{"formula": "InAg2Y6", "sg": "Immm", "xc": "GGA-PBEsol", "logarithmic mean energy of the phonons that couple [meV]": 9.2, "London penetration depth without defects [nm]": 134, "coherence length without defects [nm]": 326, "product of λ and the phonons' mean square energy [meV²]": 63}
{"formula": "Au2YSi2", "sg": "I4/mmm", "xc": "GGA-PBEsol", "logarithmic mean energy of the phonons that couple [meV]": 12.9, "product of λ and the phonons' mean square energy [meV²]": 146}
{"formula": "Nb4SiC2", "sg": "Cmcm", "xc": "GGA-PBEsol", "logarithmic mean energy of the phonons that couple [meV]": 24.9, "London penetration depth without defects [nm]": 75, "coherence length without defects [nm]": 777, "product of λ and the phonons' mean square energy [meV²]": 502}
{"formula": "GaTi2Ge3", "sg": "Amm2", "xc": "GGA-PBEsol", "logarithmic mean energy of the phonons that couple [meV]": 21.0, "product of λ and the phonons' mean square energy [meV²]": 121}
{"formula": "Hf2ScN3", "sg": "P-3m1", "xc": "GGA-PBEsol", "logarithmic mean energy of the phonons that couple [meV]": 32.1, "London penetration depth without defects [nm]": 34, "coherence length without defects [nm]": 318, "spread of the superconducting gap over the Fermi surface [%]": 48}
{"formula": "MgSc2O", "sg": "P63/mmc", "xc": "r²SCAN", "logarithmic mean energy of the phonons that couple [meV]": 25.7, "product of λ and the phonons' mean square energy in r2SCAN [meV²]": 274}